crystal & space group & case & functional & remark & result \\
\hline
IrO$_{2}$ & P4$_{2}$/mnm & solute Rh atoms, rich limits from the elemental reference phases or the onset of spontaneous vacancy formation, neglecting secondary compound phases & PBEsol on r2SCAN geometries & the same calculation in r2SCAN missed its lab check & equilibrium activation energy Q for diffusion via Ir vacancies in the Ir-rich limit, measured from its lowest-energy site 7.49 eV; equilibrium activation energy Q for diffusion via Ir vacancies in the O-rich limit, measured from its lowest-energy site 4.83 eV \\
IrSi & Pnma & solute Co atoms, rich limits from the elemental reference phases or the onset of spontaneous vacancy formation, neglecting secondary compound phases & optB86b-vdW on r2SCAN geometries & the same calculation in r2SCAN missed its lab check & equilibrium activation energy Q for diffusion via Ir vacancies in the Ir-rich limit, measured from its lowest-energy site 4.19 eV; equilibrium activation energy Q for diffusion via Ir vacancies in the Si-rich limit, measured from its lowest-energy site 2.89 eV \\